Q: What does PET-MAD-S 1.6 (machine-learned potential) give for Sn₂C₅Si (P3m1)?
A: The C44 is 38.41 GPa and the Voigt-Reuss-Hill Poisson ratio ν_VRH is 0.427.

Q: What does PET-OMat-S (machine-learned potential) give for SiGe (P-6m2)?
A: The C44 is 44.85 GPa, the Voigt-Reuss-Hill Poisson ratio ν_VRH is 0.213, the empirical Vickers hardness estimate is 7.804 GPa, the longitudinal sound speed in the polycrystalline material is 6.101 km/s, the shear sound speed (polycrystalline) is 3.684 km/s and the Debye temperature from elastic constants is 433.0 K.

Q: What does SevenNet-l3i5 (machine-learned potential) give for Mn2Ni4ZnSi (R-3m)?
A: The C44 is 38.02 GPa.

Task: estimate the EAM (force field) result for Fe₄Co₃Pd (P4/mmm).
Answer: C44 119.9 GPa

Q: What does PBEsol give for LiMgAgSn (F4̄3m)?
A: The C44 is 46.94 GPa and the Voigt-Reuss-Hill Poisson ratio ν_VRH is 0.351.

Task: estimate the SevenNet-0 (machine-learned potential) result for Sn₂CSi₂ (R3m).
Answer: C44 20.83 GPa, Voigt-Reuss-Hill Poisson ratio ν_VRH 0.380, empirical Vickers hardness estimate 2.261 GPa, longitudinal sound speed in the polycrystalline material 3.982 km/s, shear sound speed (polycrystalline) 1.753 km/s and Debye temperature from elastic constants 214.1 K

Task: estimate the MACE-MPA-0+D3(BJ) (machine-learned potential) result for TlGaSeTe (R3m).
Answer: C44 10.73 GPa and Voigt-Reuss-Hill Poisson ratio ν_VRH 0.272

Q: What does PET-OMat-S (machine-learned potential) give for SrLi₂Ga (R3̄m)?
A: The C44 is 10.01 GPa, the Voigt-Reuss-Hill Poisson ratio ν_VRH is 0.315, the longitudinal sound speed in the polycrystalline material is 3.308 km/s, the shear sound speed (polycrystalline) is 1.720 km/s and the Debye temperature from elastic constants is 196.9 K.